Q: What does r2SCAN, from the optical spectrum give for SrPdZn in Pnma?
A: The plasma energy of the free electrons is 4.28 eV.

Q: What does HSE give for AgBiOSe in #129?
A: The computed least direct gap is 1.32 eV, the density is 9.02 g/cm³ and the energy above competing phases is -1 meV/atom.

Q: What does r2SCAN+D4 give for AgI in Pc?
A: The mean electron effective mass is 0.26 electron masses.
Experiment gives AgI (phase not stated) an electron mass of 0.53 m_e (weighted average over directions).

Task: estimate the r²SCAN result for TiPd₅Cd₂ in #139.
Answer: formation energy -0.51 eV per atom